How well do first-principles methods describe YFe2B2 (I4/mmm)?

Lattice constant a. Experiment gives 3.546 Å (CeAl2Ga2 type). Calculations give 3.607 Å with DFT-PBE.

Lattice constant c. In the lab it is 9.555 Å (CeAl2Ga2 type). Calculations give 9.43 Å with DFT-PBE.